Simulation summary

PW6B95-D3(BJ)//ωB97X-D3(BJ) run on Ti(N(CH₃)₂)3(SiHCl₂) + HN(CH₃)₂ product channel of the gas-phase Ti(N(CH₃)₂)4 + SiH₂Cl₂ reaction (remark: not checked against measurements; part of the path wasn't followed, so the barrier may be higher) finished: transition-state enthalpy at 298 K (relative to the separated reactants, singlet path, step 2 of 2) = 56.8 kJ/mol
PBE0-D3(BJ)//ωB97X-D3(BJ) run on the gas-phase addition MoO2(acac)2 + BCl3 → MoO(BCl2O)(acac)2Cl, acac: acetylacetonate (remark: not checked against measurements) finished: transition-state enthalpy at 298 K (relative to the separated reactants, singlet path, step 1 of 2) = -11.8 kJ/mol
PW6B95-D3(BJ)//ωB97X-D3(BJ) (ωB97X-V for some structures) run on the gas-phase oxidative addition Ru(C6H6) + CH4 → RuH(C6H6)(CH3) (remark: the same calculation in ωB97M-V missed its lab check on activation energies; spin-contaminated; a lower saddle may exist; a far lower saddle may exist) finished: transition-state enthalpy at 298 K (relative to the separated reactants, singlet path, step 2 of 2) = 20.9 kJ/mol
PBE0-D3(BJ)//ωB97X-D3(BJ) run on gas-phase protolysis Co(EtCp)2 + HCl → Co(EtCp)Cl + EtCpH, EtCpH: 1-ethylcyclopentadiene (remark: the same calculation in ωB97M-V missed its lab check on activation energies; DFT didn't confirm the whole path) finished: transition-state enthalpy at 298 K (relative to the separated reactants, doublet path, step 2 of 2) = 66.8 kJ/mol